Within r²SCAN, Sc3Ir2 in P-3m1, trigonal is found to have a mean Bader basin volume (Sc) of 11.4 Å³ and a mean Bader basin volume (Ir) of 31.6 Å³.
Within HSE06, Ba4FeRuO8 in Cmmm, orthorhombic is found to have a calculated least direct gap of 2.20 eV.
Within r²SCAN+rVV10 shifted to the HSE06 gap, VPS4 in C2/m is found to have a calculated onset above band gap of 0.00 eV, an onset of direct absorption at 10 per μm of 1.24 eV, a direct absorption at 589 nm of 45 per μm and an efficiency of an ideal solar cell 0.5 μm thick by direct absorption of 29.0 %.
Within r²SCAN, Rb2PdTe3O12 in R-3m, rhombohedral is found to have a mean electron mass of 1.40 m_e.
Within r²SCAN, Zr3MnIr2 in P4/mmm is found to have a resistivity times mean free path along worst axis of 92.9 ×10⁻¹⁶ Ω m².
Within r²SCAN + SOC, CsHBr2 in I4/mcm, tetragonal is found to have a valence spin splitting of 0.00 meV, a valence spin splitting coefficient α of 0.00 eV Å, a conduction spin splitting of 0.00 meV and a conduction spin splitting coefficient α of 0.00 eV Å.
Within r²SCAN, LaMg3Pd2 in C2/m, monoclinic is found to have a states at the Fermi level of 0.48 per eV per atom.
RbGeVBr6 in P312, trigonal was studied in HSE06, where its sizes of the largest moments within atomic spheres (V) equals 1.85 μB.